Calculated properties

Task: estimate the r2SCAN result for K₄(H₃PO₄)(HSO₄)₂(SO₄) (P1).
Answer: m*_DOS (electrons) 0.55 mₑ, effective density of states at the conduction band edge at 300 K 1e+19 per cm³, gap to the next-higher conduction band 2.19 eV, mh* (DOS) 35 mₑ, NV (300 K) 5.2e+21 per cm³ and energy separation between the two highest valence bands 0.01 eV

Q: What does r2SCAN+rVV10 give for Li₃(SO₃)(OH) (P2₁/m)?
A: The m*_DOS (electrons) is 2.3 mₑ, the effective density of states at the conduction band edge at 300 K is 8.9e+19 per cm³, the gap to the next-higher conduction band is 0.27 eV, the effective mass of a hole (m*h) is 3.6 mₑ, the mh* (DOS) is 5.2 mₑ and the NV (300 K) is 2.9e+20 per cm³.

Q: What does r2SCAN+U give for tavorite-type NaFe(SO₄)F?
A: The m*_DOS (electrons) is 22 mₑ, the effective density of states at the conduction band edge at 300 K is 2.6e+21 per cm³, the ΔE to next CB (same spin) is 0.00 eV, the mh* (DOS) is 43 mₑ, the NV (300 K) is 7.1e+21 per cm³ and the energy offset ΔE to the next same-spin valence band is 0.00 eV.

Task: estimate the r2SCAN result for Zr₂Rh₂BiSb (Pm).
Answer: m*_DOS (electrons) 3.6 mₑ, effective density of states at the conduction band edge at 300 K 1.7e+20 per cm³, gap to the next-higher conduction band 0.00 eV, effective mass of a hole (m*h) 0.57 mₑ, mh* (DOS) 1.5 mₑ and NV (300 K) 4.8e+19 per cm³